Calculated properties

- CeZn5 (P6/mmm, no. 191), biaxially strained by +2.4% in the (11-20) plane: GGA-PBE (remark: doubtful: the pseudopotential, basis or grid may have caused an error) mean density of states in a window of roughly ±0.2 eV centred on EF 0.358 states/eV per atom, spin polarization near the Fermi level 5.35 %, maximum atom-resolved spin moment 1.017 Bohr magnetons
- aluminum (Al) (I41/amd, no. 141): GGA-PBEsol computed band gap Eg 0.00 eV; vs expt.: Al (Fm-3m): band gap 0 eV (a metal, no gap)
- BiSbTe3 (R3m): r2SCAN+D3(BJ) (remark: doubtful: it includes the strain energy of another functional's geometry) ΔEf -0.19 eV atom⁻¹
- Ga2AlP2N (P3m1, no. 156): PET-OMat-S (machine-learned potential) frequency of the lowest Γ-point optical mode (negative values denote imaginary frequencies) 73.26 1/cm
- MoW3S2Se6, 2D form, +2% in-plane biaxial strain: r2SCAN+rVV10 conduction-band effective mass 0.34 m₀
- TiGe (P63/mmc, no. 194), initially wurtzite: LDA mean density of states in a window of roughly ±0.2 eV centred on EF 0.260 states/eV per atom, Fermi velocity averaged over the Fermi surface 3.321 10⁵ m/s, E − E(P63/mmc) 0.01 meV atom⁻¹
- Si4Ge2CSn (P3m1), P3m1 order with 27% unlike pairs: GGA-PBEsol crystal density 4.101 g/cm³, mean NN distance 2.266 Å, a-axis lattice constant 3.787 Å, length of lattice vector c 25.32 Å
- moschelite (mercurous iodide): BLYP+D3(BJ) (remark: doubtful: it relaxed to a cell whose proportions differ from the given one's by over 8%) direction-averaged hole mass mh (harmonic mean) 0.353 m₀
- Pb8SeTe7 (C2/m), +0.8% uniaxial strain along [010]: PET-MAD-S 1.6 (machine-learned potential) E(ε) − E(0) 0.236 meV atom⁻¹, uniaxial stress (tension positive) 0.273 GPa
- Ti3C2Si (P63/mmc), -1.6% biaxial strain in the (0001) plane: r²SCAN computed band gap Eg 0.00 eV; vs expt.: unstrained Ti3C2Si (P63/mmc): band gap 0 eV (a metal, no gap)
- Ga5AlP2As4 (R3, no. 146): GFN1-xTB (tight binding) mean atomic volume 23.1 A^3/atom
- Pt2VPdGe2Si2 (Pm): GGA-PBEsol mean atomic volume 15.1 A^3/atom